DFT results

Formula & Symmetry & Case & Method & Result \\
\hline
SrHg2Ge2 & I4/mmm & - & OFR2 & E$_f$ -0.22 eV atom⁻¹ \\
Fe3Rh4Ge & P4/mmm & at 8 GPa & PBEsol+SOC & density of states within about 0.2 eV of the Fermi energy 0.882 states/eV per atom; highest spin magnetic moment among all atomic sites 3.077 Bohr magnetons; largest orbital moment magnitude on any atom 0.092 Bohr magnetons \\
TaPb2CGe2 & I-4m2 & - & DFT-PBEsol & ρ 9.369 g/cm^3; avg. NN distance r$_{NN}$ 2.412 angstrom; unit-cell parameter a 3.408 angstrom; lattice constant c 22.96 angstrom; mean bond length between the Ta site and its 4 nearest neighbours 2.580 angstrom \\
rhombohedral PbB$_2$GeO$_6$ & R-3 & - & B3LYP & calculated lowest direct bandgap 6.265 eV; G$_{VRH}$ 59.08 GPa; VRH-averaged elastic modulus E 153.3 GPa; elastic stiffness c11 292.3 GPa; elastic stiffness c12 88.68 GPa; elastic stiffness c13 79.83 GPa \\